* Ho2S4Sr [Pnma]: DFT (r2SCAN) CBM effective mass 0.52 mₑ
* AgBr6Cs2Rh [Fm-3m]: r2SCAN+rVV10 CBM effective mass 0.35 mₑ
* CdLaO3Rb [P21/m]: DFT (r2SCAN) CBM effective mass 0.65 mₑ
* Cl7SeTi3 [P3]: r2SCAN+U+rVV10 CBM effective mass 16.00 mₑ